Simulation summary

crystal & space group & theory & HSE06 bulk modulus [GPa] & shear modulus calculated with the HSE06 hybrid functional [GPa] & Young's modulus calculated with HSE06 [GPa] \\
\hline
Al3CrO6 & R3 & hybrid DFT (HSE06) & 253 & 153 & 382 \\
AlSi$_2$C$_2$N & Cmc2$_1$ & hybrid DFT (HSE06) & 224 & 169 & 404 \\
AlWO$_4$ & P2$_1$/c & hybrid DFT (HSE06) & 269 & 155 & 390 \\
AlHfF$_7$ & P2$_1$/c & hybrid DFT (HSE06) & 107 & 74 & 180 \\